DFT results

Task: estimate the HSE06 result for BiBr₅ClLi₂Rb (P1, No. 1).
Answer: calculated energy gap 4.3 eV

Task: estimate the PET-MAD-S 1.6 (machine-learned potential) result for Al₄CuTi (I4/mmm, No. 139).
Answer: bulk elastic modulus 75 GPa

Task: estimate the PBEsol result for NaSTl (P3m1, No. 156).
Answer: minimum optical phonon frequency ω_min at the Γ point (imaginary modes negative) 106.2 1/cm, mean electronic dielectric constant ε∞ 6.708 and n∞ (orientational average) 2.590

Task: estimate the r2SCAN result for CN₄Ru₂W₃ (P3m1, No. 156).
Answer: ρ 13.13 g cm⁻³, nearest-neighbor distance averaged over all atoms 2.110 Å, unit-cell parameter a 2.878 Å, lattice parameter c 14.48 Å and average distance from the Ru site to its 6 nearest neighbors 2.301 Å